Simulation summary

HfIrSn (P-62m) by mBEEF -> V/N 18.4 Å3/atom
PtGe7SeTe7 (Cm) by r2SCAN -> E_form -0.03 eV/atom
ScCrO4 (Cmcm) by LDA -> mean density of states in a window of roughly ±0.4 eV centred on E_F 0.421 states/eV per atom, degree of spin polarisation around E_F 86.26 %, highest spin magnetic moment among all atomic sites 0.851 μ_B
infinite-layer SrCuO2 (P4/mmm) by optB88-vdW -> elastic Debye temperature θ_D 482.7 K
CaMgMo2N6 (P1), -1% biaxial strain in the (010) plane by r2SCAN -> calculated electronic band gap 0.45 eV
C2H10N2O5 (P21212), at 8 GPa by LDA -> conduction-band effective mass 1.46 m_0
MgAl10O16 (R3m), +1.6% uniaxial strain along [1-100] by PBEsol -> V/N 9.4 Å3/atom
Na2MnS2 (Ibam) by rMS-RPBEl (remark: not the ground state) -> highest spin magnetic moment among all atomic sites 4.281 μ_B
CdV2Se4 (C2/m) by PET-OMat-S (machine-learned potential) -> lowest Γ-point phonon frequency excluding acoustic modes (imaginary reported as negative) 41.31 1/cm
LaCrRh6 (P4/mmm) by r2SCAN -> E_form -0.16 eV/atom
Sc2BC2 (I4/mmm), -0.75% biaxial strain in the (001) plane by PBEsol (remark: without LO-TO splitting) -> highest phonon wavenumber at q = 0 (without LO–TO splitting) 1320 1/cm
In2AlAs2Sb (P-3m1) by PET-OMat-S (machine-learned potential) -> bulk modulus B 57 GPa